First-principles data

crystal	space group	case	functional	result
orthorhombic As6Ga5In2Sb	Imm2	neutral point defect V_As (site 6 of 6), 28-atom supercell, referenced to the pure elements	r²SCAN	defect formation energy 3.03 eV
monoclinic Pd3Se4	C2/m	(110) face, t_film = 10.9 Å	HSE06	density of states within about 0.2 eV of the Fermi level 0.268 states/eV per atom